OH-terminated amorphous SiO2 (4.1 OH nm⁻²), band of the Si-O stretch of O bonded to Hf and Si (mixed with the antisymmetric Hf-O stretch of O bonded to Hf and Si; Si-O stretch of OH bonded to Si; the lower in wavenumber of 2 such; one mode per cell) at the reacting site after the step O-H* + O-HfI3* → (O)2HfI2* + HI (earlier: HfI4 binds at O-H and loses I as HI), 1.5 nm² supercell by GGA-PBEsol (remark: one small patch, and a learned potential made the glass; the product may have lower forms) => bond length averaged over the stretching bonds 1.626 Å